Calculated properties

According to r2SCAN meta-GGA, an In atom (with a share of the trapped electrons; neighbours O at 2.07, 2.19, 2.25 and 2.28 Å; nearest metal Ga at 2.68 Å; 1.69 Å from the defect) at an O vacancy (charge 0; the missing O was bonded to 2 In and 2 Ga; nearest metals In at 1.7 Å, Ga at 1.7 Å, In at 2.1 Å, Ga at 2.9 Å and Ga at 3.6 Å) in amorphous InGaO_x (In/Ga = 2/1) (remark: not checked against measurements; a learned potential made the glass; includes a lasting rearrangement of the glass; with the core hole its sign may differ) has an initial-state In 1s core-level shift (CLS) from the mean In binding energy in the defect-free film of 0.39 eV and an In 1s BE shift (initial state only, same atom, defective minus pristine) of 0.48 eV. At the r2SCAN meta-GGA level, Al migration by the interstitial mechanism in CaF2 [Fm-3m] (path: the lowest for long-range travel, charge +1) (remark: a rival form or path lies close; not checked against measurements) shows an activation volume for migration (positive when the barrier increases with pressure) of 3.2 Å^3, a rate of change of the diffusion barrier with equibiaxial tensile strain in the (001) plane, lowest value over orientations of -39 meV/%, a dE_m/dε for in-plane biaxial strain, (001) plane (ε > 0 in tension, max. over orientations) of -20 meV/%, a lower limit over orientations of the slope of hopping barrier versus tensile strain, uniaxial loading along [110] of -93 meV/% and a largest (most positive) strain coefficient of the migration energy among orientations, under uniaxial tension along [110] of 73 meV/%. According to PBEsol ΔSCF on r2SCAN+rVV10 geometries, an F atom (bonded to 2 Hf of the surface; F-surface Hf 2.11 to 2.14 Å) of the adsorbed product of the step WF5* → WF4* + F* (earlier: WF6 dissociates at its bond to F) on pristine monoclinic HfO2(-111) (θ = 0.76 nm⁻²) (remark: not checked against measurements; the product may have lower forms) has a F 1s core-electron binding energy shift (ΔCEBE) relative to F bound to W in an isolated WF6 molecule of -2.91 eV. According to DD-PBE0 on HSE06 geometries, silver substituting for zinc neighboring fluorine substituting for oxygen in ZnO (charge +1, spin 1/2, about Cs symmetry, nucleus: Zn with 4 O at 1.96 to 1.99 Å, 3.25 Å from the atom with the most spin, mean of 2 alike) has a ⁶⁷Zn quadrupolar coupling constant CQ of 4.99 MHz and a local spin population from Voronoi analysis of 0.000 electrons. According to r2SCAN+rVV10, HfO2 (polar orthorhombic, No. 29) doped with Y and V on 6.25% and 6.25% of the cation sites respectively (zero stress, one Hf28Y2V2O64 SQS supercell, coherent switching, oxygen moving across the cation planes, Pbcm pathway) has a mean displacement of the anion sublattice relative to the cation sublattice of 0.755 Å and an effective charge of an anion over its travel of -2.05 e. At the PBEsol on r2SCAN geometries level, zinc diffusion by exchange with a vacancy in cubic OsAl [#221] (replacing aluminum, with an aluminum-site vacancy as its partner) (remark: not checked against measurements; an upper bound; activation energies built on it missed their lab check) shows a 3D migration barrier of 3.89 eV and an E_saddle,max (solute hops) − E_min (solute–vacancy pair) of 2.24 eV. At the LAK on r2SCAN geometries level, an O atom (bonded to 2 In and 2 Ga; 3.27 Å from the defect) at an O vacancy with one H 3.5 Å away (charge -1; as H on metal; the missing O was bonded to 1 Ga and 3 Zn; the metals nearest to the vacant site are Zn at 1.5 Å, Ga at 1.7 Å, Zn at 2.0 Å, In at 3.3 Å and Ga at 3.5 Å) in amorphous indium gallium zinc oxide with an atomic ratio of In:Ga:Zn = 3:2:1 (remark: such values missed their lab check; a learned potential made the glass; metals trap two of the electrons, and in HSE06 such forms are almost never as stable as charge +1) shows a ¹⁷O quadrupole coupling constant (C_Q) of -1.70 MHz. According to rev-vdW-DF2//r2SCAN+rVV10, the reaction BCl2* + H* → BCl* + HCl(g) (elimination from an adsorbed fragment; the group's Cl leaves with the other site's H, and its B atom bonds to that site) at neighbouring atoms of two dimers in one row (Ge-BCl2 and Ge-H) on otherwise H-terminated Ge(001)-(2×1) (2.56 nm² supercell) (remark: not checked against measurements) has a net reaction energy to the desorbed, separated products of 1.99 eV, a ΔEr to the adsorbed product state, prior to desorption of 1.79 eV and a ΔE_des of the gaseous product of 0.20 eV. At the r2SCAN + T-matrix and Boltzmann transport level, nickel substituting for indium in c-In2O3 (S6-symmetric In site, charge -1, 2 unpaired electrons, free-carrier scattering excluded) (remark: this method missed its lab check on dopants that give free carriers; the defect's scattering is probably a little low; leaves out scattering by the defect's spin or reorientation) shows a critical defect density nc for a 10% loss of lattice thermal conductivity (LTC) at 300 K of 3.1e+20 cm⁻³. At the HSE06 hybrid DFT level, an interstitial boron atom in Si (net charge -1 e) (remark: rough, as its electronic state depends on the k-points) shows an on-site IFC of B (softest axis) of 8.4 eV/Å², an on-site force constant of B along the intermediate principal axis of 10.4 eV/Å² and a largest eigenvalue of the on-site force-constant matrix of B of 24.3 eV/Å². According to r2SCAN+rVV10 on rescaled rev-vdW-DF2 geometries, N migration toward the Al-terminated (110) face of Al3Ti from below (nitrogen at 1.4 atoms per nm², moving from its lowest energy minimum at depths of 2.15 to 5 Å to its lowest at depths up to 2.15 Å) (remark: not checked against measurements) has an overall ΔE‡ (no ZPE correction) of 1.33 eV. According to PBEsol ΔSCF on r2SCAN geometries, sodium substituting for magnesium in MgO (charge -1, atom: O with 5 Mg at 2.00 to 2.09 Å and 1 Na at 2.22 Å, 2.2 Å from the defect) (remark: such values missed their lab check) has an O 1s BE shift vs. pristine crystal of -0.79 eV. According to r2SCAN+rVV10, the band of the Si-O stretch of OH bonded to Si (mixed with the bend of OH bonded to Si; motion of the slab's own bonds; 5 modes per cell) at the reacting site after the step Ta-O-H* + HfCl4 → Ta-O-HfCl3* + HCl (earlier: TaCl5 binds at O-H and loses Cl as HCl, then H2O replaces the grafted group's Cl with OH, releasing HCl (four times)) on α-cristobalite SiO2(101) with 4.9 single silanols per nm² (1.6 nm² cell) (remark: such values missed their lab check in r2SCAN+rVV10; the product may have lower forms) has a harmonic vibrational frequency of the band's lowest mode of 908 cm^-1 and a highest harmonic frequency in the band of 984 cm^-1. At the HSE06 on r2SCAN geometries level, a Ga atom (bonded to 4 O; 2.41 Å from the defect) at interstitial H (charge +1; as a hydroxyl; nearest metals Ga at 2.4 Å, Zn at 2.4 Å, Ga at 3.0 Å, Zn at 3.1 Å and Zn at 3.5 Å) in amorphous Ga-Zn oxide (Ga:Zn = 1:1) (remark: such values missed their lab check; a learned potential made the glass; the sign means little, as η is near 1) shows a ⁷¹Ga quadrupole coupling C_Q (eQV_zz/h) of 17.1 MHz. According to DFT-LDA, Sn-alloyed SrHfO3 perovskite with 6 Sn on the Hf sublattice per 8 formula units (one special quasirandom structure, stress-free) (remark: not checked against measurements) has an energy of formation from the perovskites, 0.25 SrHfO3 + 0.75 SrSnO3 of -27.2 meV per formula unit. According to r2SCAN on HSE06 geometries, platinum substituting for zirconium in monoclinic ZrO2 (charge +2, spin 1, about C1 symmetry, nucleus: O with 3 Zr at 2.05 to 2.20 Å, 2.76 Å from the atom with the most spin) (remark: a lower, rearranged state exists) has a local spin population from Voronoi analysis of 0.055 electrons. At the HSE06 hybrid DFT level, titanium substituting for gallium in GaSb (N↑ − N↓ equivalent to 1 μB at q = 0 and 2 μB at q = -1) (remark: such values missed their lab check) shows a lattice relaxation energy in charge state 0, starting from the relaxed structure of charge state -1 of 0.06 eV, a HR factor, q = 0, starting at the q = -1 geometry of 3.9, an effective harmonic phonon energy of the q = 0 potential energy curve in the 0/-1 configuration coordinate diagram of 13 meV, a lattice relaxation energy in charge state -1, starting from the relaxed structure of charge state 0 of 0.06 eV, a HR factor, q = -1, starting at the q = 0 geometry of 3.8 and an effective harmonic phonon energy of the q = -1 potential energy curve in the 0/-1 configuration coordinate diagram of 14 meV. According to HSE06 + transition-state theory with r2SCAN prefactors, interstitial H in amorphous In-Ga oxide (In:Ga = 1:5) (180-atom sample no. 2) (remark: a learned potential made the glass; the activation energy is too high, to judge by measurements) has a log D (base 10, D in cm²/s) at 100 °C with EF pinned at the CBM and trapping in the -1 charge state of -18.9, a log D (base 10, D in cm²/s) at 200 °C with EF pinned at the CBM and trapping in the -1 charge state of -15.3, a log D (base 10, D in cm²/s) at 300 °C with EF pinned at the CBM and trapping in the -1 charge state of -12.9 and a log D (base 10, D in cm²/s) at 400 °C with EF pinned at the CBM and trapping in the -1 charge state of -11.2. At the HSE06 hybrid DFT level, lithium substituting for gallium neighboring zinc substituting for gallium in β-Ga2O3 (global-minimum configuration found for each charge state) (remark: the pair may not be bound; the supercell may bias an open shell's anisotropy; not checked against measurements) shows a shift of the defect formation energy on -1.5% hydrostatic volume change, q = -2, Fermi level pinned at the valence band maximum of 107 meV, a shift of the defect formation energy on +1.5% hydrostatic volume change, q = -2, Fermi level pinned at the valence band maximum of -120 meV, a ΔE_form (-2% biaxial strain, (001) plane, q = -2, EF at VBM) of 154 meV, a ΔE_form (+2% biaxial strain, (001) plane, q = -2, EF at VBM) of -503 meV, a formation energy relative to the unstrained crystal at -1% strain under [100] uniaxial stress, charge -2, Fermi energy at the valence band edge of 27 meV and a formation energy relative to the unstrained crystal at +1% strain under [100] uniaxial stress, charge -2, Fermi energy at the valence band edge of -40 meV. At the CCSD(T)//ωB97X-D3(BJ) level, the gas-phase dissociative electron attachment e⁻ + P(SMe)3 → P(SMe)2⁻ + SMe (remark: not checked against measurements) shows a thermochemical reaction threshold ΔE(0 K) of 0.88 eV. According to r2SCAN meta-GGA, sulfur substituting for nitrogen neighboring interstitial nitrogen in GaN (global-minimum configuration found for each charge state) (remark: not checked against measurements) has a V_rel (q = 0) of 20.8 Å^3, a formation energy sensitivity to equibiaxial tensile strain in the (001) plane for the defect with charge 0, ∂E_form/∂ε of -408 meV/%, a dE_f/dε for uniaxial stress ∥ [100] (ε > 0 in tension, q = 0, min. over orientations) of -181 meV/% and a highest slope of formation energy vs. tensile strain among defect orientations, uniaxial stress along [100], charge 0 of -52 meV/%. At the rev-vdW-DF2 level, Mo(NH3)(PF3)4(ad) → Mo(NH2)(PF3)4(ad) + H(ad) on β-Mo2N(001) (Mo/N-terminated) shows a breaking N-H bond distance at the TS of 1.32 Å, a magnitude of the imaginary vibrational wavenumber at the saddle point, slab kept rigid of 1108 cm^-1, a total net Bader charge of the adsorbed species in the TS geometry of -1.07 e and a ZPVE correction to the forward barrier height of -0.18 eV. According to HSE06-D3(BJ)//r2SCAN+rVV10, the reaction Mn* + 2 Cl* + iPrOH(g) → Mn vacancy + MnCl(OiPr)(g) + HCl(g) at a top Mn atom (originally bonded to 5 Cl) on MnCl2(10-14) (1.58 nm² supercell) (remark: r2SCAN+rVV10 missed its lab check on which materials etch) has an overall energy of reaction per atom etched of 3.89 eV. At the r2SCAN+rVV10 level, V_S with NH added near the interface between amorphous Al2O3 and monolayer MoS2 (located in the single layer of MoS2, 1.5 Å off interface #1) (remark: one site in one model; not checked against measurements) shows an energy released on binding a free NH radical (positive if bound), charge 0 throughout of 6.41 eV and a binding energy (positive if bound) relative to a free NH radical (Fermi level at mid-gap of monolayer MoS2) of 6.41 eV. According to optB88-vdW on rev-vdW-DF2 geometries, an ordered monolayer of the carboxylic acid C12H24O2 (R-COOH → RCOO* + ½ H2, R = undecyl) on clean Ta(110) (5.21 molecules per square nanometre, with 2 in the computational cell) (remark: not checked against measurements; noisy by about 0.05 eV) has a substrate work function before coating of 4.99 eV. At the PBE0-D3(BJ)/SMD//B3LYP-D4 level, the reaction HCl + Sc(OH)2(NHScF(OH)(H2O))(H2O) → Sc(OH)2(NH2)(H2O) + ScFCl(OH)(H2O) in water (1 M undissociated species in pure water, implicit solvent only) (remark: checked against only a few measurements) shows a Gibbs free energy of reaction at 25 °C of -109.1 kJ mol⁻¹. At the r2SCAN+rVV10 level, a single Mo adatom on Al(111) with 0.25 ML Zn substituted into the top layer (remark: this method missed its lab check on metal adatoms; a lower site may have been missed; the adatom is metastable, as it's lower once it enters or rearranges the surface; the adatom is partly embedded, or the surface buckles under it; functionals disagree on its spin; the added element's arrangement is assumed) shows an E_ads (vs. isolated atom, negative = bound) of -2.842 eV. According to PBEsol on r2SCAN geometries, lanthanum diffusion by exchange with a vacancy in tetragonal CuAl2 [#140] (at an Al lattice site with a paired Al vacancy, rich limits bounded by the pure elements or by spontaneously forming vacancies, no competing compounds included) (remark: the same calculation in r2SCAN missed its lab check; an upper bound; diffusion in real samples may be far faster) has a Q with thermal equilibrium vacancies (Cu-rich limit) of 1.72 eV and a Q with thermal equilibrium vacancies (Al-rich limit) of 1.98 eV. At the HISS level, a missing Ge atom close to the Al2O3/Ge(001) heterointerface (0.6 Å into the Ge from interface 1, the upper (001) face of Ge against Al2O3, at a site bonded to 2 Ge + 2 O) (remark: one site in one model; a metastable level in HSE06; the defect moves or rebonds away from this site; its rebonding leaves an atom further out short of a bond; not converged with the cell's size; the same calculation in HSE06 missed its lab check) shows a -3/-4 CTL with respect to the VBM of Ge of 0.60 eV. According to PBEsol on rescaled r2SCAN geometries, interstitial F in Ta2AlC [P63/mmc] (most stable site, F next to 3 Al and 2 Ta, F taken from HF with release of H2) (remark: not checked against measurements) has a solution energy without ZPE correction of 0.63 eV and a ΔE_sol (with r2SCAN ZPE correction) of 0.56 eV. At the ωB97M-V/SMD//B3LYP-D4 level, the aqueous cleavage of the Si-O bond of Si(OSiH3)2(CH3)-OSiH3 (a cluster model of a low-k organosilicate) by HF with H3O⁺ (3 further explicit waters, etchant at 1 mol/L, its parts already together, associative path) (remark: this method missed its lab check) shows an E_elec(PC) rel. to isolated reactants of -51.9 kJ mol⁻¹. According to B3LYP-D4/C-PCM, the aqueous cleavage of the Si-O bond of Si(OH)-O at a bridgehead of the cage Si(OSiH2O)3SiH (a cluster model of SiO2) by water (helped by H3PO4) (plus 3 explicit H2O, etchant conc. 1 M, proceeding associatively) (remark: this method missed its lab check) has a Gibbs free energy at 25 °C of the upper point relative to the lower point (points taken from the ωB97M-V barrier) of 83.1 kJ mol⁻¹.